Calculated properties

According to OFR2, tetragonal Mg₂GdAg (I4/mmm, No. 139) has a DOS within ~0.4 eV of EF of 0.628 states/eV per atom and a largest atomic spin magnetic moment of 6.830 μ_B.

According to DFT (PBEsol), InCu3Au4Sn4 (C2/m) has a DOS within ~0.4 eV of EF of 0.346 states/eV per atom, a VRH shear modulus G of 23.44 GPa, a VRH Young's modulus of 64.89 GPa, a polycrystalline Poisson's ratio ν (Hill average) of 0.384, an aggregate compressional wave velocity VP of 3.303 km/s and an isotropic aggregate VS of 1.433 km/s.

At the DFT-LDA level, Cu at the Rh position (Cu_Rh) in cubic MgScRhZn (F4̄3m, No. 216) (site fraction 1/8) shows a DOS within ~0.4 eV of EF of 0.592 states/eV per atom.

According to DFT (PBEsol), rhombohedral AgSnBi(112̄0) (R3̄m, No. 166) (d_slab = 6.7 Å) has a surface energy γ of 0.49 J/m².

According to PET-OMAD-S (machine-learned potential), tetragonal Zr₂Rh₂Au (P4/mbm, No. 127) has a VRH shear modulus G of 52.43 GPa, a VRH Young's modulus of 142.3 GPa, an elastic stiffness coefficient c11 of 232.9 GPa, an elastic stiffness coefficient c12 of 143.8 GPa, an elastic stiffness coefficient c13 of 137.7 GPa and an elastic stiffness coefficient c33 of 197.9 GPa.

According to DFT (PBEsol), Rh substituting for Ta in ferroelectric LiTaO3 (R3c) (1 in 8) has a calculated largest gap near EF of 1.454 eV and a calculated occupied-unoccupied gap of 0.000 eV. Experimentally, undoped LiTaO3 (R3c) has a band gap of 4.7 eV.

At the r2SCAN meta-GGA level, tetragonal Ni₄BC (I422, No. 97) shows a density of 8.405 g cm⁻³, an avg. NN distance rNN of 2.091 Å, a mean bond length at the B site for 10-fold coordination of 2.107 Å and a mean bond length at the C site for 10-fold coordination of 2.107 Å.

At the DFT (PBEsol) level, Si at the Ga position (Si_Ga) in rhombohedral InGaAs₂ (R3̄m, No. 166) (site fraction 1/7) shows a DOS within ~0.4 eV of EF of 0.481 states/eV per atom.

At the r2SCAN meta-GGA level, C at the P position (C_P) in rhombohedral Rh₄SiP (R3̄m, No. 166) (site fraction 1/4) shows a lattice parameter a of 3.948 Å, a lattice parameter c of 18.55 Å, a doped-site bond distance d_avg, averaged over the 8 nearest neighbours of 2.300 Å and a volume change per atom of -1.719 %.

According to optB86b-vdW, wolframite-type GaTaO₄ (remark: doubtful: it includes the strain energy of another functional's geometry) has an E_f of -2.64 eV atom⁻¹.

At the DFT (PBEsol) level, monoclinic Ag₈In₃(100) (C2/m, No. 12) (d_slab = 4.5 Å) shows a surface energy γ of 1.05 J/m².

At the r2SCAN meta-GGA level, orthorhombic Yb₂Ni₄As₃P (Amm2, No. 38) shows a mean bond length at the As site for 5-fold coordination of 2.382 Å.

According to SG4, tetragonal HfZnGa₆ (P4/mmm, No. 123) has a DOS within ~0.4 eV of EF of 0.392 states/eV per atom.

At the MACE-MPA-0 (machine-learned potential) level, trigonal YInSn (P3m1, No. 156) shows an E_f of -0.41 eV atom⁻¹.

According to DFT (PBEsol), a neutral Yb monovacancy (V_Yb) in cubic YbCo₂ (Fd3̄m, No. 227) (supercell of 24 atoms, under cobalt-rich conditions) (remark: doubtful) has a defect formation energy of 1.95 eV.

According to DFT-LDA, monoclinic TiSTe (P2/m, No. 10) has a DOS within ~0.2 eV of EF of 0.378 states/eV per atom.